| formula | space group | case | functional | remark | result |
|---|---|---|---|---|---|
| C | Fd-3m | Al on C's site next to N on C's site, charge +1, spin 1/2, about Cs symmetry, nucleus: C with 3 C at 1.49 to 1.51 Å and 1 Al at 1.79 Å, with the most spin, mean of 2 alike | DD-PBE0 on HSE06 geometries | probably depends on the cell's size | isotropic ¹³C hyperfine coupling constant 17.4 MHz; anisotropic ¹³C HFC A_aniso (A∥ = A_iso + 2A_aniso) 19.3 MHz; net spin within the atom's Voronoi cell 0.151 electrons |
| 4H-SiC | P6_3mc | magnesium–boron defect pair (Mg_Si–B_Si), 4H polytype, charge -1, spin 1, on the quasi-cubic site of Si and the quasi-cubic site of Si, about C1 symmetry, nucleus: C with 1 B at 1.67 Å, 2 Si at 1.88 to 1.89 Å and 1 Mg at 2.16 Å, with the most spin | r2SCAN on HSE06 geometries | the ground state is unsure; in a test radical the isotropic part was over 25% off the all-electron value | isotropic ¹³C hyperfine coupling constant 50.9 MHz; anisotropic ¹³C HFC A_aniso (A∥ = A_iso + 2A_aniso) 26.5 MHz |